DFT results

At the r²SCAN level, Sr2GaNbO6 [I4/m, No. 87] shows a frequency of the highest optical mode at q = 0 neglecting LO–TO splitting of 835 cm^-1, a frequency ω of the phonon with the highest infrared intensity of 238 cm^-1, a strength of the most intense infrared absorption line normalised to the summed strength of all lines of 29 %, an integrated intensity of the strongest infrared band of 3297 km/mol per formula unit and a volume-normalised total infrared band strength of 94.03 km/mol per Å³. At the r²SCAN+U level, perovskite FeTiO3 [Pnma, No. 62] shows a calculated E_g of 1.50 eV. According to r²SCAN, beta-PbTeO3 has a mass density of 7.37 g/cc, an E_compound − E_competing phases of -10 meV/atom and a cohesive energy E_c of 3.94 eV per atom. Experiment gives PbTeO3 (cubic) a density of 7.51 g/cm³ (X-ray density). At the PBEsol level, LaSiH [Cmcm, No. 63] shows a phonon-limited resistivity along the most conductive direction at 300 K of 14.57 μΩ cm, a resistivity anisotropy ρ_max/ρ_min of 2.51, a phonon-limited electrical resistivity at 77 K from the Ziman formula of 2.63 μΩ cm, a phonon-limited temperature coefficient of resistivity α (300 K) of 0.43 % per K, an electron mean free time in the Drude model at 300 K of 24.8 fs and a Drude plasma frequency ω_p from PBEsol of 2.96 eV. At the a calculation of effective masses (r²SCAN on HSE06's structure, without spin-orbit coupling) level, tetragonal LiBO2 shows a m_h* along the lightest direction of 1.62 m₀, a maximum eigenvalue of the hole effective-mass tensor of 2.01 m₀, a separation ΔE between the top valence band and the next lower band at the hole band edge of 0.28 eV, a closest approach in energy of the next band to the lowest conduction band in the vicinity of the CBM of 0.99 eV and a smallest energy separation to the next band among states near the valence band maximum of 0.19 eV. At the r²SCAN+rVV10 with independent particles and HSE06's gap level, Ba2AgPI2 [P63/mmc] shows a high-frequency dielectric constant ε_∞ in the independent-particle approximation of 5.93, a spread in the absorption edge across light polarizations of 0.99 eV, a maximum theoretical power conversion efficiency (PCE) of a solar absorber layer 500 nm thick of 27.3 % and an absorption coefficient at 589 nm of 6.41 per μm. At the r²SCAN level, Li6Tl2P [Cmmm, No. 65] shows a heat of formation of -0.45 eV per atom. At the PBEsol level, Li9Hg [R-3m] (wavelength: 555, thickness: 10) shows a smallest principal plasma frequency ħω_p of 5.28 eV, an intermediate principal plasma energy normalized to the largest of 1, a R(555 nm) of 91 %, a LSPR quality factor −ε′/ε″ (λ = 555 nm) of 6.20, a lightness L* of 96 and a redness (a*) of -4.